Computed values

GGA-PBEsol gives Ru substituting for Nb in rock-salt NbC (Fm-3m) (1 in 16) a density of states within about 0.4 eV of the Fermi level of 0.409 states/eV per atom. r2SCAN meta-GGA predicts that Cd substituting for Al in Sc3Pt2Al (C2/m) (1 in 6) has a substitution energy of 0.5 eV. optB88-vdW gives LaPS (Pnma) a computed band gap of 0.2 eV. r2SCAN+D3(BJ)-ATM gives Ca3SeC3 (P-6m2, no. 187) a volume of 19 Å³/atom. PBEsol+SOC predicts that Ni4Al(001) surface (Imma, no. 74) (5.9 Å film) has a magnetic moment of 0.2 μB/atom. HSE06 hybrid DFT predicts that a neutral Ga vacancy in Cr2GaSe4 (Fd-3m) (28-atom cell) has a density of states within about 0.4 eV of the Fermi level of 0.096 states/eV per atom, a spin polarisation near the Fermi level of 66.48 %, a net spin moment of the cell of 24.69 μB and a largest spin moment on one atom of 3.176 μB. PET-OMat-S (machine-learned potential) gives HfTa3WC5(110) surface (I4mm, no. 107) (4.5 Å film) a surface energy of 1.3 J/m2. AM05 predicts that CaAlSiH(11-20) surface (P3m1, no. 156) (10.3 Å film) has an ionization potential of 4.0 eV.